First-principles data

Compound  Space group  Case  Method  Remark  Result
CdYbGe  P-62m  negative charge carriers (e⁻)  r2SCAN + spin-orbit coupling  The undoped crystal's own electrons and holes change the coefficient by 10 μV/K or more up to 10²⁰ per cm³ at 300 K, up to 10²¹ at 600 K and up to 10²¹ at 900 K, and the second set's often at heavier doping and lower temperature too. Those values hang on the overlap, and on giving electrons and holes the same relaxation time. r2SCAN can close a real gap  Seebeck coefficient at 600 K (doping 1e+18 per cm³) -128 μV/K; Seebeck coefficient at 600 K (doping 1e+19 per cm³) -128 μV/K; Seebeck coefficient at 600 K (doping 1e+20 per cm³) -127 μV/K; Seebeck coefficient at 600 K (doping 1e+21 per cm³) -108 μV/K
Ca3Ta4O12F2  R-3m  electrons  HSE06 + spin-orbit coupling  -  Seebeck coefficient at 600 K (doping 1e+18 per cm³) -663 μV/K; Seebeck coefficient at 600 K (doping 1e+19 per cm³) -466 μV/K; Seebeck coefficient at 600 K (doping 1e+20 per cm³) -278 μV/K; Seebeck coefficient at 600 K (doping 1e+21 per cm³) -120 μV/K
Pr₄O₈PCl  Pmn2₁  -  DFT-r2SCAN  -  strongest Raman line 309 cm-1; strongest Raman line percent of area 14; strongest Raman line efficiency 49 ×10⁻⁹ per cm per sr; total Raman efficiency 350 ×10⁻⁹ per cm per sr; mean electronic permittivity 3.67
PtAg₂F₆  R-3  valence-band holes  r2SCAN + spin-orbit coupling  The holes are so heavy that they may hop rather than move in bands, which the calculation assumes  highest power factor over relaxation time (300 K) 8.3 ×10¹⁰ W/(m K² s); highest power factor over relaxation time (600 K) 7.5 ×10¹⁰ W/(m K² s); highest power factor over relaxation time (900 K) 6.8 ×10¹⁰ W/(m K² s)
PbSrGeO₄  P2₁2₁2₁  -  DFT-r2SCAN  -  rms displacement along one axis at 0 K (Sr) 0.040 Å; rms displacement along one axis at 0 K (Pb) 0.036 Å; rms displacement along one axis at 0 K (Ge) 0.036 Å; rms displacement along one axis at 0 K (O) 0.063 Å
aluminium cyclohexaphosphate (aluminum metaphosphate)  -  -  DFT-r2SCAN  -  vibrational free energy (50 K) 106 meV/atom; vibrational free energy (100 K) 105 meV/atom; vibrational free energy (200 K) 100 meV/atom; vibrational free energy (298 K) 89 meV/atom; vibrational free energy (600 K) 27 meV/atom; vibrational free energy (1000 K) -105 meV/atom
Ni₅Sr₆O₁₅  R32  -  r2SCAN+U and HSE06  -  static dielectric constant 16.5
MgAg₂GeSe₄  I-4  negative charge carriers (e⁻)  HSE06 + spin-orbit coupling  -  highest power factor over relaxation time (300 K) 1.5 ×10¹⁰ W/(m K² s); highest power factor over relaxation time (600 K) 6.5 ×10¹⁰ W/(m K² s); highest power factor over relaxation time (900 K) 15 ×10¹⁰ W/(m K² s)
olivine-type InLiGeO₄  -  negative charge carriers (e⁻)  r2SCAN + spin-orbit coupling  -  Seebeck coefficient at 300 K (doping 1e+18 per cm³) -356 μV/K; Seebeck coefficient at 300 K (doping 1e+19 per cm³) -171 μV/K; Seebeck coefficient at 300 K (doping 1e+20 per cm³) -48 μV/K
TaBa₃NaO₆  R-3c  T = 600 K  DFT-r2SCAN  -  frequency below which heat is carried (50%) 45 cm-1; frequency below which heat is carried (90%) 154 cm-1
MoLa₆O₁₂  R-3  -  DFT-r2SCAN  -  Frohlich mass (hole) 6.4 m_e; Frohlich mass (electron) 13 m_e
InBiO₄  P2/c  valence-band holes  r2SCAN + spin-orbit coupling  The undoped crystal's own electrons and holes change the coefficient by 10 μV/K or more up to 10¹⁹ per cm³ at 300 K, up to 10²⁰ at 600 K and up to 10²¹ at 900 K, and the second set's often at heavier doping and lower temperature too. Those values, of which some even have their sign reversed, hang on the gap, and on giving electrons and holes the same relaxation time. r2SCAN usually makes a gap too narrow. HSE06 gives these bands a gap of 1.16 eV  highest power factor over relaxation time (300 K) 23 ×10¹⁰ W/(m K² s); highest power factor over relaxation time (600 K) 29 ×10¹⁰ W/(m K² s); highest power factor over relaxation time (900 K) 27 ×10¹⁰ W/(m K² s)
MgAgLaTe₃  P2₁/m  -  r2SCAN+rVV10  -  nearest neighbours (Ag–Te) 2.80 Å; nearest neighbours (Mg–Te) 2.89 Å; nearest neighbours (La–Te) 3.23 Å
InCdSbSe  R3m  T = 600 K  r2SCAN+rVV10  -  lattice thermal conductivity (a) 2.5 W/(m K); lattice thermal conductivity (b) 2.5 W/(m K); lattice thermal conductivity (c) 2.4 W/(m K)
Pb3O4  P42/mbc  electrons  r2SCAN + spin-orbit coupling  -  Seebeck coefficient at 600 K (doping 1e+18 per cm³) -466 μV/K; Seebeck coefficient at 600 K (doping 1e+19 per cm³) -272 μV/K; Seebeck coefficient at 600 K (doping 1e+20 per cm³) -109 μV/K
strontium thiogallate (SrGa₂S₄)  Fddd  T = 300 K  DFT-r2SCAN  -  cubic forces at classical thermal displacements percent of harmonic 17; four phonon percent of heat carrying phonons scattering 5; tunnelling percent of conductivity 12
Cd₂MgO₃  Cmc2₁  -  DFT-r2SCAN  without LO-TO splitting  highest zone-center phonon frequency 549 cm-1
α-niobyl phosphate  -  T = 300 K  DFT-r2SCAN  -  lattice thermal conductivity (a) 12 W/(m K); lattice thermal conductivity (b) 12 W/(m K); lattice thermal conductivity (c) 6.4 W/(m K)
AgTeS  P1  -  r2SCAN+rVV10  -  energy above hull 98 meV/atom; cohesive energy 2.89 eV/atom; density 6.13 g/cm³; formation energy with spin-orbit coupling 0.032 eV/atom
CaLa2PtO6  P21/c  -  DFT-r2SCAN  -  vibrational free energy (50 K) 57 meV/atom; vibrational free energy (100 K) 55 meV/atom; vibrational free energy (200 K) 44 meV/atom; vibrational free energy (298 K) 24 meV/atom; vibrational free energy (600 K) -74 meV/atom; vibrational free energy (1000 K) -260 meV/atom
Mg2TeSe  I-42d  -  r2SCAN and r2SCAN+rVV10  signs depend on the cell's orientation  Pockels coefficient (r63) 0.59 pm/V; Pockels coefficient (r41) 0.59 pm/V
NiMnFeS3  P21/m  -  r2SCAN+rVV10  without LO-TO splitting  highest zone-center phonon frequency 383 cm-1
CoMn₂Ge  Imm2  Ge 3d core level, reference: germanium, in space group 227  DFT-r2SCAN  -  binding energy from the Fermi level 29.15 eV; binding energy shift -0.21 eV; initial state part of the shift 0.17 eV; screening part of the shift -0.38 eV
ZrS2  P63mc  holes  r2SCAN + spin-orbit coupling  The undoped crystal's own electrons and holes change the coefficient by 10 μV/K or more up to 10¹⁸ per cm³ at 900 K, and the second set's often at heavier doping and lower temperature too. Those values hang on the gap, and on giving electrons and holes the same relaxation time. r2SCAN usually makes a gap too narrow. HSE06 gives these bands a gap of 1.77 eV  Seebeck coefficient at 900 K (doping 1e+18 per cm³) 661 μV/K; Seebeck coefficient at 900 K (doping 1e+19 per cm³) 515 μV/K; Seebeck coefficient at 900 K (doping 1e+20 per cm³) 318 μV/K; Seebeck coefficient at 900 K (doping 1e+21 per cm³) 142 μV/K
Mg3CoO4  Cmmm  -  r2SCAN+U  -  rms displacement along one axis at 298 K (Mg) 0.064 Å; rms displacement along one axis at 298 K (Co) 0.061 Å; rms displacement along one axis at 298 K (O) 0.065 Å
Sc₂BaF₈  C2/m  -  DFT-r2SCAN  -  highest mode slope 4.6 cm-1/GPa; highest mode Gruneisen parameter 1.02; least Gruneisen parameter of modes from 50 cm-1 0.76; bulk modulus 108 GPa
PdP₂O₆  Pmna  -  DFT-r2SCAN  -  nearest neighbours (P–O) 1.50 Å; nearest neighbours (Pd–O) 2.00 Å
lithium hexafluorostannate (Li₂SnF₆)  P4₂/mnm  -  DFT-r2SCAN  -  rms displacement along one axis at 298 K (Li) 0.126 Å; rms displacement along one axis at 298 K (Sn) 0.082 Å; rms displacement along one axis at 298 K (F) 0.113 Å
TlPd₅P  P4/mmm  -  PBEsol + spin-orbit coupling  -  plasma energy (a) 2.9 eV; plasma energy (c) 3.8 eV
Ru₆Gd₄O₁₉  I23  -  DFT-r2SCAN  without LO-TO splitting  highest zone-center phonon frequency 704 cm-1
niobium oxide diiodide (NbOI₂)  C2  T = 300 K  r2SCAN+rVV10  -  lattice thermal conductivity 10 W/(m K); isotopically pure lattice thermal conductivity 10 W/(m K); lattice thermal conductivity in 100 nm grains 7.1 W/(m K); lattice thermal diffusivity 7.3 mm²/s; isochoric heat capacity 1.38 MJ/(m³ K); heat capacity weighted anharmonic linewidth percent of frequency 1.3
DySeO₃Cl  Pnma  -  DFT-r2SCAN  -  strongest infrared line 653 cm-1; strongest infrared line's intensity 1018 km/mol; total infrared intensity 3527 km/mol; highest polar longitudinal frequency 909 cm-1